DFT results

| Compound | Space group | System | Functional | Result | experimental value |
|---|---|---|---|---|---|
| SnSSe | P2/m | - | PBE+D3(BJ) | unit-cell parameter a 5.929 Å; cell parameter along the b axis 3.757 Å; c lattice constant 6.490 Å; density ρ 5.277 g/cm³; mean NN distance 2.638 Å; β angle of the conventional unit cell 90.63 deg | - |
| C15 yttrium dialuminide | - | La_Y center, 1 in 8 | DFT (r2SCAN) | unit-cell parameter a 7.891 Å; average nearest-neighbor distance at the 16-coordinate dopant site 3.335 Å; atomic volume change ΔΩ/Ω0 1.402 % | - |
| WGeSi | P4/mmm | - | DFT (PBEsol) | unit-cell parameter a 3.255 Å; c lattice constant 8.009 Å | - |
| hafnium(IV) carbide (HfC) | I4/mmm | under +0.5% of biaxial strain in the (001) plane | DFT (PBEsol) | unit-cell parameter a 3.272 Å; c lattice constant 4.596 Å | - |
| ordered NbS1.5Se0.5 | P3m1 | As_Se center, 1 in 4 | PBE+D3(BJ) | unit-cell parameter a 3.326 Å; c lattice constant 11.52 Å; average nearest-neighbor distance at the 3-coordinate dopant site 2.620 Å; atomic volume change ΔΩ/Ω0 -1.539 % | - |
| VTiO4 | Cmmm | - | DFT (PBE) | unit-cell parameter a 6.518 Å; cell parameter along the b axis 6.578 Å; c lattice constant 2.906 Å; density ρ 4.340 g/cm³; mean NN distance 1.937 Å; mean nearest-neighbour (NN) distance of vanadium for a coordination number of 6 1.940 Å | - |
| LaPd2Ge2 | I4/mmm | - | DFT (r2SCAN) | unit-cell parameter a 4.386 Å; c lattice constant 10.12 Å | a = 4.338, c = 10.063 Å (CeAl2Ga2 type) |
| Ga4NAs3 | Cm | - | DFT (r2SCAN) | unit-cell parameter a 12.59 Å; cell parameter along the b axis 3.819 Å; c lattice constant 6.608 Å; β angle of the conventional unit cell 100.5 deg | - |